DFT results

When Ba2Pd3 [Immm] (on the lattice of Sr2Pd3) is calculated with MACE-MPA-0 (machine-learned potential), the lowest Γ-point phonon frequency excluding acoustic modes (imaginary reported as negative) is 69.61 cm^-1.
When Cd2Mg2S3Se [Amm2] is calculated with r2SCAN, the lowest Γ-point phonon frequency excluding acoustic modes (imaginary reported as negative) is 40.96 cm^-1, the isotropic average of the lattice thermal conductivity tensor at 300 K is 8.471 W/(m·K) and the directionally averaged lattice thermal conductivity at 300 K without isotope scattering is 8.768 W/(m·K).
When Ti<sub>6</sub>Ga<sub>2</sub>O [No. 164] is calculated with HISS, the lowest Γ-point phonon frequency excluding acoustic modes (imaginary reported as negative) is 151.6 cm^-1.
When Cr<sub>4</sub>Ru [No. 87] (+1% (001) biaxial strain) is calculated with PET-OMAD-S (machine-learned potential), the lowest Γ-point phonon frequency excluding acoustic modes (imaginary reported as negative) is 152.5 cm^-1.
When Sr<sub>3</sub>Fe<sub>2</sub>O<sub>5</sub> [No. 71] (P = 2 GPa) is calculated with PBEsol (remark: doubtful), the lowest Γ-point phonon frequency excluding acoustic modes (imaginary reported as negative) is 95.26 cm^-1.
We ran r2SCAN on Ge6SiC [P3m1] (-1.5% biaxial strain in the (0001) plane) and found that its lowest Γ-point phonon frequency excluding acoustic modes (imaginary reported as negative) is 56.07 cm^-1.
When MgAl<sub>2</sub>B<sub>6</sub> [No. 191] is calculated with HSE06, the lowest Γ-point phonon frequency excluding acoustic modes (imaginary reported as negative) is 249.8 cm^-1.
When MnFe<sub>2</sub>Pd<sub>3</sub> [No. 123] is calculated with r2SCAN (remark: not the ground state), the lowest Γ-point phonon frequency excluding acoustic modes (imaginary reported as negative) is 79.96 cm^-1.